Calculated properties

a free-standing (001) film of 3 cation layers cut from polar orthorhombic (Pca21) ZrO2, polar axis c, with 1 × (OH⁻ added on the positive face and H⁺ added on the negative face) per 27 Å² cell; r2SCAN+rVV10 (remark: not checked against measurements; rough, as the bare film leaves this phase); total-energy change per pair of compensating surface charges, relative to the bare film, with H₂O consumed (negative if favored): -0.945 eV
isolated slab with 8 metal-atom layers built from bulk ferroelectric Pca21 Hf₀.₅Zr₀.₅O₂ in the (011) orientation, polar axis c, Hf and Zr in alternate planes, with 1 × (O replaced by NH) on each face per 37 Å² cell, faces named by its polarization as cut; r2SCAN on r2SCAN+rVV10 geometries (remark: not checked against measurements; the film left that phase as it relaxed, and what it became depends on the search; rough, as the bare film leaves this phase); ΔE per O → NH substitution vs. the bare slab (NH₃ in, H₂O out, negative if favorable): 1.232 eV
isolated slab with 6 metal-atom layers built from bulk ferroelectric Pca21 HfO₂ in the (001) orientation, polar axis c, at +3% biaxial strain, with 1 × (OH⁻ added on the positive face and H⁺ added on the negative face) per 28 Å² cell; r2SCAN on r2SCAN+rVV10 geometries (remark: not checked against measurements; rough, as the bare film leaves this phase); total-energy change per pair of compensating surface charges, relative to the bare film, with H₂O consumed (negative if favored): -0.612 eV